First-principles data

Compound, Symmetry, Theory, Volume [Å³/atom]
Al2InB3N6, "Amm2, no. 38", PBE+D3(BJ), 10.4